DFT results

We ran PBEsol on Al8Cu2Ni5Ir (Cmmm) ((001) in-plane biaxial strain of +2%, no out-of-plane cell relaxation) and found that its DOS near EF (about ±0.4 eV) is 0.371 states/eV per atom, its E(ε) − E(0) is 11.67 meV/atom and its mean biaxial stress (tension positive) is 7.253 GPa. When C5Si7 (P3m1) is calculated with PBEsol, the DOS near EF (about ±0.4 eV) is 0.181 states/eV per atom.